Calculations on Na3Sr3AsSb2 in P-62m with PBEsol yield a lowest optical phonon at the zone centre (negative if imaginary) of 83.87 cm⁻¹.
With PBEsol, we obtain for BaCuZnIn in R3m a lowest optical phonon at the zone centre (negative if imaginary) of 63.41 cm⁻¹.
Calculations on Ca3Mn2O5 in No. 71 with HSE06 yield a density of states within about 0.4 eV of the Fermi level of 0.093 states/eV per atom, a spin polarisation near the Fermi level of 16.01 % and a largest spin moment on one atom of 3.225 μB.
Calculations on LiMgAu2 in No. 65 with optB88-vdW yield a calculated band gap of 0.00 eV.
With HSE06, we obtain for SrIn2H2 in No. 164 (remark: without LO-TO splitting) a highest zone-center phonon frequency of 1281 cm-1.
With r²SCAN, we obtain for K2Na2SnO4 in C2/m (remark: without LO-TO splitting) a highest zone-center phonon frequency of 526 cm-1.
Calculations on CaLa2Zn in P4/mmm (+1.6% biaxial strain in the (100) plane, other dimensions held) with HSE06 yield a calculated band gap of 0.00 eV.
Calculations on Cu3SbTe2S2 in No. 35 with PBEsol yield a longitudinal speed of sound in a polycrystal of 3.771 km/s, a transverse speed of sound in a polycrystal of 1.358 km/s and an elastic Debye temperature of 161.8 K.
Calculations on MgY2Te4 in No. 166 with r2SCAN+D3(BJ) yield a mean electron effective mass of 0.45 m_e.
Calculations on ordered HfGeSe0.25S0.75 in No. 107 with PET-OMat-S (machine-learned potential) yield a transverse speed of sound in a polycrystal of 2.884 km/s and an elastic Debye temperature of 363.8 K.
In experiments on PdTe2 (P-3m1), a = 4.037, c = 5.126 Å (Cd(OH)2 type, 293 K, X-ray powder diffraction) and the density is 8.3 g/cm³ (Cd(OH)2 (C6) type, single crystal, X-ray density). Calculations on 1T-PdTe2 with r²SCAN yield a lattice constant a of 4.068 Å, a lattice constant c of 5.257 Å, a density of 7.969 g/cm³, a mean distance to the nearest neighbour of 2.719 Å, a shortest distance from Te to its first shell of neighbours of 2.719 Å and a longest distance from Te to its first shell of neighbours of 2.719 Å.
With PET-MAD-S 1.6 (machine-learned potential), we obtain for TaNb2Si3C6 in P3m1 (remark: without LO-TO splitting) a highest zone-center phonon frequency of 836 cm-1.
With PBEsol, we obtain for MoCuZn2 in P4/mmm an elastic constant C13 of 140.2 GPa, an elastic constant C33 of 189.9 GPa, an elastic constant C44 of 103.1 GPa, a Drude plasma energy (mean over directions) of 6.314 eV, a Drude plasma energy (in the basal plane) of 6.681 eV and a Drude plasma energy (along c) of 5.509 eV.
With PBEsol, we obtain for CaLaRh2 in Fm-3m an elastic constant C44 of 17.91 GPa, a Drude plasma energy (mean over directions) of 4.760 eV, a resistivity times mean free path, ρλ (mean over directions) of 13.46 10⁻¹⁶ Ω m², a Poisson's ratio (Hill average) of 0.417, a longitudinal speed of sound in a polycrystal of 3.773 km/s and a transverse speed of sound in a polycrystal of 1.426 km/s.
Calculations on ordered Cd0.125Hg0.375Zn0.5S in No. 156 with r²SCAN yield a mean electron effective mass of 0.12 m_e.
With r²SCAN, we obtain for AlSb in F-43m (-1% uniaxial strain along [110]) an energy relative to the unstrained cell of 0.796 meV/atom and a uniaxial stress, positive in tension of -0.871 GPa.